First-principles data

Crystal, Symmetry, System, Functional, Remark, Result
IrScBaO₆, "P312, #149", -, AM05, -, D(E) averaged from about 0.4 eV below to about 0.4 eV above E_F 0.544 states/eV per atom; electron spin polarization in an energy window around E_F 38.90 %; maximum spin magnetic moment on a single atom 0.982 μ_B
MoW₂TaP₄, "P3m1, #156", "S replacing P (S_P) (next to 3 Mo and 3 W), 1/16 substitution", HISS, -, D(E) averaged from about 0.4 eV below to about 0.4 eV above E_F 0.317 states/eV per atom
CdSnAsSb, R3m, "In substituting for Cd, 1 in 7", OFR2, -, D(E) averaged from about 0.4 eV below to about 0.4 eV above E_F 0.150 states/eV per atom
GaPdRu₂Sc₄, "R3̄m, #166", "Ir replacing Ru (Ir_Ru), 1/8 substitution", GGA-PBEsol, -, D(E) averaged from about 0.4 eV below to about 0.4 eV above E_F 0.518 states/eV per atom
Sn₂CoZr₆, "P6̄2m, #189", "neutral Zr-on-Sn antisite (Zr_Sn), 27-atom supercell", r²SCAN, -, D(E) averaged from about 0.4 eV below to about 0.4 eV above E_F 0.951 states/eV per atom
Rh₆MgSi₄, "P6̄m2, #187", "Sb replacing Si (Sb_Si) (9-fold site), 1/12 substitution", HSE, -, D(E) averaged from about 0.4 eV below to about 0.4 eV above E_F 0.259 states/eV per atom
AlTi₄SiC₂, "P6̄m2, #187", "neutral Ti-site vacancy (V_Ti) (site 1 of 2), 32-atom supercell", WC, -, D(E) averaged from about 0.4 eV below to about 0.4 eV above E_F 0.437 states/eV per atom
Ti6FeGe2, P-62m, "neutral Ge vacancy, 27-atom cell", GGA-PBEsol, -, D(E) averaged from about 0.4 eV below to about 0.4 eV above E_F 1.160 states/eV per atom
Rh₃Ti, "Pm3̄m, #221", "Cu replacing Ti (Cu_Ti), 1/8 substitution", HSE, -, D(E) averaged from about 0.4 eV below to about 0.4 eV above E_F 0.628 states/eV per atom
Mo₂Ti, "Fd3̄m, #227", -, GGA-PBEsol, -, D(E) averaged from about 0.4 eV below to about 0.4 eV above E_F 0.683 states/eV per atom
CaPdZn11, P-1, -, r²SCAN, -, D(E) averaged from about 0.4 eV below to about 0.4 eV above E_F 0.310 states/eV per atom
In₆Zr, "Fm3̄m, #225", -, r²SCAN, -, D(E) averaged from about 0.4 eV below to about 0.4 eV above E_F 0.515 states/eV per atom
Ca2Pd6Sb, C2/m, "Li substituting for Pd (10-fold site), 1 in 24", r²SCAN, -, D(E) averaged from about 0.4 eV below to about 0.4 eV above E_F 0.448 states/eV per atom
BiZr₈, "I4/mmm, #139", -, TASK, -, D(E) averaged from about 0.4 eV below to about 0.4 eV above E_F 0.979 states/eV per atom
La2ScRh4Si3, C222, "Ag substituting for Rh (site 2 of 3), 1 in 12", r2SCAN+SOC, -, D(E) averaged from about 0.4 eV below to about 0.4 eV above E_F 0.592 states/eV per atom
PdPt₄MgSb, "P4/mmm, #123", "neutral Sb-on-Pt antisite (Sb_Pt), 28-atom supercell", LDA, -, D(E) averaged from about 0.4 eV below to about 0.4 eV above E_F 0.345 states/eV per atom
CuTiGeSi, "P4/nmm, #129", "neutral Si-on-Cu antisite (Si_Cu), 32-atom supercell", r²SCAN, -, D(E) averaged from about 0.4 eV below to about 0.4 eV above E_F 0.289 states/eV per atom
ordered SrAu₂In₀.₅Ga₁.₅, "P4̄m2, #115", "neutral Au-site vacancy (V_Au) (site 3 of 3), 30-atom supercell", HSE, -, D(E) averaged from about 0.4 eV below to about 0.4 eV above E_F 0.394 states/eV per atom
A15 AlV₃, -, "Ag replacing Al (Ag_Al), dopant: Ag, 25%", r²SCAN, -, D(E) averaged from about 0.4 eV below to about 0.4 eV above E_F 1.207 states/eV per atom; net spin magnetic moment per cell 0.000 μ_B; maximum spin magnetic moment on a single atom 0.000 μ_B
Zr5Sb3Se, P63/mcm, -, OFR2, -, D(E) averaged from about 0.4 eV below to about 0.4 eV above E_F 0.593 states/eV per atom
Rh₆SrSb₃As, "P6̄m2, #187", "Ni replacing Rh (Ni_Rh) (11-fold site), 1/18 substitution", r²SCAN, -, D(E) averaged from about 0.4 eV below to about 0.4 eV above E_F 0.453 states/eV per atom
ordered CaZn₂Ge₀.₅Si₁.₅, "P4̄m2, #115", -, optB86b-vdW, -, D(E) averaged from about 0.4 eV below to about 0.4 eV above E_F 0.198 states/eV per atom
Mn₁₂La, "I4/mmm, #139", "Mo replacing Mn (Mo_Mn) (14-fold site), dopant: Mo, 4.17%", GGA-PBEsol, doubtful, D(E) averaged from about 0.4 eV below to about 0.4 eV above E_F 1.336 states/eV per atom; electron spin polarization in an energy window around E_F -2.89 %; net spin magnetic moment per cell 6.149 μ_B; maximum spin magnetic moment on a single atom 1.373 μ_B
ZnCu₄Ni₄, "I4/mmm, #139", "Pd replacing Cu (Pd_Cu), 1/12 substitution", GGA-PBEsol, -, D(E) averaged from about 0.4 eV below to about 0.4 eV above E_F 1.077 states/eV per atom
La3Ir2, R-3, "Y substituting for La (14-fold site), 1 in 18", HSE, -, D(E) averaged from about 0.4 eV below to about 0.4 eV above E_F 0.639 states/eV per atom
La₂AsSe, "P4/mmm, #123", -, r²SCAN, -, D(E) averaged from about 0.4 eV below to about 0.4 eV above E_F 0.381 states/eV per atom
ZnCuTi₆, "P4/mmm, #123", -, BEEF-vdW, -, D(E) averaged from about 0.4 eV below to about 0.4 eV above E_F 1.401 states/eV per atom
RuV₅Si₂, "P4̄m2, #115", "neutral vanadium-site vacancy (v_V) (site 2 of 2), 32-atom supercell", r2SCAN+rVV10, -, D(E) averaged from about 0.4 eV below to about 0.4 eV above E_F 0.650 states/eV per atom
PtPS, "P2₁3, #198", -, LDA, -, D(E) averaged from about 0.4 eV below to about 0.4 eV above E_F 0.488 states/eV per atom
Ir₄Mo₁₁Ta, "Immm, #71", near pair, HSE, -, D(E) averaged from about 0.4 eV below to about 0.4 eV above E_F 0.833 states/eV per atom
ZnAg₂AsS₄, "I4̄, #82", -, r²SCAN, doubtful: the cell's symmetry or starting geometry may have kept it from a lower structure, D(E) averaged from about 0.4 eV below to about 0.4 eV above E_F 0.303 states/eV per atom
Pd₄RhTi₅, "P4/mmm, #123", "Hf replacing Ti (Hf_Ti) (site 3 of 3), 1/20 substitution", GGA-PBEsol, -, D(E) averaged from about 0.4 eV below to about 0.4 eV above E_F 1.147 states/eV per atom